{"formula": "L12 La3In(111)", "sg": "Pm-3m", "case": "14.7-Å-thick slab", "xc": "r2SCAN meta-GGA", "density of electronic states g(E) within roughly 0.2 eV on either side of the Fermi level [states/eV per atom]": 1.180}
{"formula": "BaSr3S4", "sg": "Pm-3m", "xc": "DFT (PBEsol)", "remark": "doubtful: it includes the strain energy of another functional's geometry", "energy relative to the composition-weighted average of SrS and BaS in their Fm-3m forms [meV/atom]": 27.99}
{"formula": "tetragonal Ga1 H4 Th2", "sg": "I4/mcm", "case": "tin on the gallium site (Sn_Ga), 1 of 6 replaced", "xc": "DFT (PBEsol)", "remark": "doubtful: the average over energy may be far from the value at the Fermi level itself, and can even change the other way", "density of electronic states g(E) within roughly 0.4 eV on either side of the Fermi level [states/eV per atom]": 0.285}
{"formula": "rock-salt lithium chloride(110)", "sg": "Fm-3m", "case": "14.6-Å-thick slab", "xc": "RPBE", "remark": "doubtful: it includes the strain energy of another functional's geometry", "surface energy per unit area [J m-2]": 0.27}